| crystal | case | functional | remark | E<sub>F</sub> − E<sub>CBM</sub> [eV] |
|---|---|---|---|---|
| InGaZnO4 (R3m) with Ge on 11.1% of the Zn sites (1.4×10²¹ cm⁻³) | crystal with Ga and Zn in separate layers, periodic array of neutral dopants, at the undoped r2SCAN lattice, no spin-orbit coupling | HSE06 on r²SCAN geometries | not checked against measurements | 1.978 |
| GaN (P63mc) with Sn on 2.08% of the Ga sites (9.2×10²⁰ cm⁻³) | periodic array of neutral dopants, at the undoped r2SCAN lattice, no spin-orbit coupling | HSE06 on r²SCAN geometries | not checked against measurements | 1.109 |